Calculated properties

SCAN+rVV10 run on Mg2TaPt3 (P4/mmm), Zn substituting for Mg, 1 in 8 finished: density of states within about 0.4 eV of the Fermi level = 0.398 states/eV per atom
SG4 run on Ba4Mg3 (I4/mmm) finished: density of states within about 0.4 eV of the Fermi level = 1.060 states/eV per atom
r2SCAN run on Heusler TiCu2Al, Sb_Cu center, on 1 of 16 sublattice sites finished: density of states within about 0.4 eV of the Fermi level = 0.471 states/eV per atom
AM05 run on tetragonal Nb3Cu2 (No. 139), vanadium-for-niobium substitution (next to 2 Cu and 12 Nb), on 1 of 15 sublattice sites finished: density of states within about 0.4 eV of the Fermi level = 0.641 states/eV per atom